crystal	symmetry	case	theory	remark	result
gas-phase electron–SrCl2 collision process yielding the SrCl⁺ fragment ion, a neutral Cl atom and 2 free electrons	-	-	ωB97M-V//ωB97X-D3(BJ)	not checked against measurements	thermochemical threshold Eth(0 K) 10.45 eV
amorphous HfO2 with 6.7 OH per nm²	-	surface Hf atom (bonded to 6 O, and to F of the adsorbate; 3.3 Å below the adsorbate-free surface's top heavy atom) beside intact adsorbed CHF3, coverage 0.84 per nm²	HSE06 ΔSCF on r2SCAN+rVV10 geometries	its lab check passed, but had no case like this; one small patch, and a learned potential made the glass; its calibration, in a metal, may not carry over; less sure for a transition metal in a compound	Hf 4f7/2 binding energy (referenced to the vacuum level of the adsorbate-free surface, calibrated to one measured line) 20.83 eV
aqueous cleavage of the Si-O bond of SiF3-OSO2OH (a cluster model of SiO2 in sulfuric acid) by HF	-	associative pathway, 3 additional explicit waters, etchant concentration 1 mol/L	ωB97M-V/SMD//B3LYP-D4	this method missed its lab check	G(reactant complex) − G(separated reactants) at 25 °C -37.0 kJ mol⁻¹; G_rel of the 1st TS (Si–F formation with 2-fold H transfer, 25 °C, separated reactants as reference) -17.7 kJ mol⁻¹; ΔG(separated reactants → intermediate adduct) at 25 °C -55.5 kJ mol⁻¹; G_rel of the product complex (25 °C, reference: infinitely separated reactants) -54.2 kJ mol⁻¹
zinc-blende SiGe	F-43m	Pt on Si's site, an ordered alloy, net spin 1 μB at charge -1 and 0 μB at charge -2	DFT (r2SCAN)	the same atoms are lower as another defect; the spin is unsure; one charge would lose its carrier to a band; this method missed its lab check	transition level ε(2-/-) measured from the VBM 0.90 eV; transition level ε(2-/-) measured down from the CBM -0.13 eV
gaseous PhCHO	-	name: benzaldehyde	ωB97X-D3(BJ)	-	energy of zero-point vibrations 3.026 eV
NiAl	Pm-3m	interstitial P, most stable site, P taken from PH3 with release of H2	r2SCAN+rVV10 on rescaled r2SCAN geometries	not checked against measurements	solution energy without ZPE correction 4.18 eV; solution energy including r2SCAN zero-point energy 4.02 eV
O vacancy with added F near the interface of HfO2/SiO2 on Si0.75Ge0.25(001) strained to Si	-	at a depth of 0.1 Å in a-SiO2 from interface 1, its boundary with the upper Si0.75Ge0.25(001) surface	TASK	one site in one model; a metastable level in HSE06; the same calculation in HSE06 missed its lab check	+1/0 CTL relative to the Si0.75Ge0.25 VBM 0.50 eV
H atom loss from gaseous RuHF2 to form RuF2	-	-	PBE0-D3(BJ)//ωB97X-D3(BJ)	not checked against measurements	bond cleavage energy at 0 K 2.27 eV